[r2SCAN+U] Mn(SO4)F (space group C2/c): atomic volume = 11.8 Å3/atom
[r²SCAN] Li2CrNbO4 (space group P63/mmc): E_f = -2.52 eV per atom
[r2SCAN+rVV10] LaHfSbO5 (space group Pca21): net spin moment = 0.00 μB/atom
[r²SCAN] Ba3P2F4 (space group P4/mmm): atomic volume = 23.6 Å3/atom
[r²SCAN] MnRu3Si6 (space group P-4c2): bulk modulus K = 191 GPa
[r²SCAN] Co2ZnAl (space group Fm-3m): E_f = -0.20 eV per atom
[HSE06] Li3Mn4CuP4 (space group P4/nmm): calculated smallest direct gap = 1.23 eV
[r²SCAN] PtGaSi2 (space group C2/m): calculated density = 7.93 g/cm^3, E_compound − E_competing phases = 84 meV per atom, cohesive energy per atom = 4.81 eV per atom, density of states at the Fermi level = 0.23 per eV per atom
[r²SCAN] Cr4NiGa3 (space group P-4m2): net spin moment = 0.00 μB/atom
[r²SCAN] Eu3Dy2Si3 (space group I4/mcm): atomic volume = 26.4 Å3/atom
[r²SCAN] Sr2YBiSe5 (space group Pnma): calculated density = 5.42 g/cm^3, E_compound − E_competing phases = 56 meV per atom, cohesive energy per atom = 4.26 eV per atom
[r²SCAN] CaY2O4 (space group Fd-3m): bulk modulus K = 120 GPa
[r2SCAN+U] TiW2O6 (space group Pbcn): maximum atomic magnetic moment μ_max = 0.87 μ_B, net magnetization = 0.00 T, E(lowest non-FM order) − E(FM) = -60 meV per magnetic atom
[r²SCAN] VO2F (space group Cc): atomic volume = 11.4 Å3/atom
[r²SCAN] Ba3MoS6 (space group P1): E_f = -1.70 eV per atom
[r2SCAN+U] NiVF4 (space group Pmna) (remark: the magnetic order is undecided): maximum atomic magnetic moment μ_max = 1.57 μ_B, net magnetization = 0.13 T, E(lowest non-FM order) − E(FM) = -13 meV per magnetic atom
[HSE06] PtZr2O6 (space group P42/mnm): Young's modulus calculated with HSE06 = 245 GPa, G_HSE06 = 92 GPa, bulk modulus of elasticity = 233 GPa
[r2SCAN+rVV10] ZrSnS3 (space group Pnma): shear modulus = 21 GPa, Young's modulus E = 51 GPa
[r2SCAN+rVV10] Ta2NO7 (space group P-1): net spin moment = 0.00 μB/atom
[r²SCAN] ScIn3O6 (space group R3): atomic volume = 12.5 Å3/atom
[HSE06] RhSCl (space group F-43m): calculated smallest direct gap = 2.23 eV
[r²SCAN] Mo2O3 (space group P21/m): bulk modulus K = 196 GPa
[r²SCAN] (02-21)-oriented Fr3(TeO3)At surface (space group P3): surface energy γ = 0.14 J/m²
[r²SCAN] FeCoGe2 (space group P6/mmm): maximum atomic magnetic moment μ_max = 2.25 μ_B, net magnetization = 0.41 T, magnitude of the spin polarisation of the Fermi-level density of states = 2 %, E(lowest non-FM order) − E(FM) = 19 meV per magnetic atom
[r²SCAN] SrW5Si3 (space group Pmma): calculated density = 11.28 g/cm^3, E_compound − E_competing phases = 57 meV per atom, cohesive energy per atom = 6.35 eV per atom, density of states at the Fermi level = 0.34 per eV per atom
[r²SCAN] LiMn2Al (space group Fm-3m): atomic volume = 14.6 Å3/atom
[r²SCAN] BaZn4O5 (space group Pmn21): calculated density = 6.03 g/cm^3, E_compound − E_competing phases = 27 meV per atom, cohesive energy per atom = 4.07 eV per atom
[r²SCAN] calcite-type InBO3 (space group R-3c): calculated density = 5.49 g/cm^3, cohesive energy per atom = 5.71 eV per atom
[r2SCAN+U] CuTiO3 (space group Cc): E_f = -2.23 eV per atom
[r²SCAN] AgCu2AsS4 (space group Pmn21): atomic volume = 19.5 Å3/atom
[PBEsol+DMFT at 600 K with a fixed double counting] Ba2V5SbAs4 (space group I4/m), double counting: fixed, bands: pbesol, kelvin: 600: smaller of the magnetic-ion shares of the valence and conduction band edge states in DMFT, taken as 0 when no gap exists or a wide band sets it = 0.00 %
[r2SCAN+rVV10] InSb (space group Pnnm): calculated density = 5.85 g/cm^3, cohesive energy per atom = 2.86 eV per atom; vs expt.: InSb (F-43m): density 5.78 g/cm³ (300 K), cohesive energy 2.79 eV per atom (atomisation enthalpy)